[PBE0-D3(BJ)//ωB97X-D3(BJ)] the gas-phase ligand exchange Rh(Me-amd)(CO)2 + SiH3N(CH3)2 → Rh(N(CH3)2)(CO)2 + SiH3N(C(CH3)(NCH3))(CH3), Me-amd: N,N'-dimethylacetamidinate (remark: not checked against measurements): Δ_rH(298 K) = 106.0 kJ/mol
[r2SCAN+rVV10] MnCl2(10-14), reaction Mn* + 2 Cl* + 2 N2H4(g) → Mn vacancy + MnCl2(N2H4)2(g) at a top Mn atom (originally bonded to 5 Cl), 1.58 nm² cell (remark: not checked against measurements): total reaction energy per atom removed = 0.43 eV